Task: estimate the PBEsol on r2SCAN+rVV10 geometries result for paired Gd_Hf and V_O at the 180° DW on (010) in o-HfO<sub>2</sub> (Pca2_1) (with the tetragonal pattern kept and the polar layers in register, charge +1, defect at (0, 0, 0) and (0.25, -0.25, -0.25) of the non-polar parent's cell, 3-fold O site, one defect per 53 Å² of wall, wall moving with oxygen staying in its cation tetrahedron) (remark: not checked against measurements).
Answer: intrinsic domain-wall motion barrier (no defect) for the same wall area 0.234 eV